DFT results

## tetragonal Ca<sub>6</sub>SnSiO<sub>2</sub> (space group P4/mmm), (110)-plane biaxial strain: +2.4%
PBEsol+D3 results
volume: 21 Å3/atom

## Fe₆NiPtN₂ (space group P4/mmm), P4/mmm order with 33% unlike pairs
GGA-PBEsol results
volume: 11 Å3/atom